the gas-phase reaction SiF3(NHtBu) → SiF3 + NHtBu was studied in a collision-limit estimate on r2SCAN-D4//PBE0-D3(BJ) (remark: not checked against measurements), where its upper limit of log10 k∞ (k∞ in s⁻¹) at 200 °C equals -29.3, its upper limit of log10 k∞ (k∞ in s⁻¹) at 300 °C equals -20.7 and its upper limit of log10 k∞ (k∞ in s⁻¹) at 400 °C equals -14.7.
the gas-phase dissociative ionization e⁻ + InMe2(OCH2CF3) → InMe(OCH2CF3) + CH3⁺ + 2 e⁻ was studied in r2SCAN-D4//ωB97X-D3(BJ) (remark: not checked against measurements), where its thermodynamic threshold energy at 0 K equals 12.55 eV.
rutile TiO$_{2}$ with 1 Ti replaced by Hf in a supercell of 8 formula units ((001) film at +2% biaxial strain, space group P1, the ideal rutile cell's axes a ≤ b, single domain at 0 K and fixed strain) was studied in GGA-PBEsol (remark: the same calculation in r2SCAN+rVV10 missed its lab check; functionals disagree on how polar it is; the cell is polar, so this may be a frozen ferroelectric's response; undoped rutile TiO2 comes out much too soft), where its lowest principal value of the static dielectric constant κ equals 158, its middle eigenvalue of ε$_{static}$ equals 199 and its maximum principal static relative permittivity equals 285.
Within PBEsol on HSE06 geometries, Mg$_{\mathrm{Si}}$ in beta-silicon nitride (space group P6$_{3}$/m) (charge 0, spin 1, about Cs symmetry, nucleus: Si with 4 N at 1.72 to 1.74 Å, 1.74 Å from the atom with the most spin) is found to have a net unpaired spin inside the atomic Voronoi polyhedron of 0.002 electrons.
Within r²SCAN, P substituting for Si at the coincidence interface of C54 TiSi2(001) with Ru(0001) (one solute atom per 0.79 nm², matched at 1:3 surface cells, rotated by 29.9°, Ru strained by 2% and 1.4%, with a the shortest axis and c the longest) (remark: not checked against measurements; an idealized interface, with no sites tried inside the Ru; the conductor would break within itself first) is found to have a substitutional-solute segregation energy to the TiSi$_{2}$ fracture surface from bulk TiSi$_{2}$ (negative for favorable segregation) of -0.42 eV.
Within r2SCAN+rVV10, (Be + Sb)-doped rutile TiO$_{2}$ (8-f.u. cell, Ti sites substituted with 1 Be and 2 Sb) (lowest-energy configuration found, relaxed to zero stress, space group P1, parent rutile axes with a ≤ b) (remark: not checked against measurements; the rutile cell is partly reconstructed; the cell is polar, so this may be a frozen ferroelectric's response; undoped rutile TiO2 comes out much too soft; includes local shifts around the defects) is found to have a P$_{ion}$ (formal charges) of 28.2 μC/cm2.
Within HSE06 on r2SCAN+rVV10 geometries, the Ruddlesden–Popper (RP) compound Sr$_{4}$Ti$_{3}$O$_{10}$ ((001) film clamped to the lattice of SrMoO3, space group Aea2) (remark: not checked against measurements; its symmetry isn't settled) is found to have a computed band-gap energy of 3.5 eV.
Within HSE06 ΔSCF on r2SCAN+rVV10 geometries, a C atom (bonded to 3 H and O; one of 4 alike) of intact adsorbed Ti(OMe)4 on clean Si(100)-p(2×2) with buckled dimers (at a coverage of 0.85/nm²) (remark: not checked against measurements; less sure, as electrons probably drifted into a level that the hole pulls down) is found to have a core-level C 1s binding-energy shift (relative to C bonded to 3 H and O in gaseous Ti(OMe)4) of -0.08 eV.
F on O's site next to a vacancy of O in bixbyite In2O3 (space group Ia-3) (charge +1, atom: In with 4 O at 2.12 to 2.28 Å and 1 F at 2.52 Å, 1.9 Å from the defect) was studied in r²SCAN, where its net Bader charge on In in the ground state equals 1.35 e and its In Bader charge variation ΔQ with respect to the perfect lattice equals -0.58 e.
The ledge along [011] on the (100)-oriented surface of cubic iridium (space group Fm$\bar{3}$m) (unreconstructed monatomic step, vicinal (3 $\bar{1}$ 1) surface, terrace width 4.1 Å, Ir atom with coordination number 7 (cutoff 3.25 Å)) was studied in GGA-PBEsol, where its z − z$_{bulk}$ (z along the outward normal of the vicinal surface) equals -0.18 Å, its mean signed deviation of bond lengths from their bulk values equals -2.7 % and its centre of the occupied d band (ε$_{d}$ − E$_{F}$) equals -2.94 eV.
Within scalar-relativistic LDA, an isolated Si⁰–Co⁰ atom pair (lowest electronic state found, classical scattering, repulsive part of the potential, vs. center-of-mass energy) (remark: not checked against measurements) is found to have a diffusion cross section at 100 eV of 2.76 Å², a diffusion cross section at 300 eV of 1.71 Å², a diffusion cross section at 1000 eV of 0.845 Å² and a diffusion cross section at 3000 eV of 0.390 Å².
the reaction CHCC* → CH* + C2* on Mo(321) was studied in RPBE//rev-vdW-DF2 (remark: not checked against measurements), where its reaction energy relative to isolated adsorbed species, without coadsorbate interactions equals -0.09 eV.